Computed values

Within hybrid DFT (HSE06), Mg3MnN3 [Cmcm] is found to have an a-axis lattice constant of 7.775 angstrom, a lattice parameter b of 9.652 angstrom and a unit-cell parameter c of 4.297 angstrom.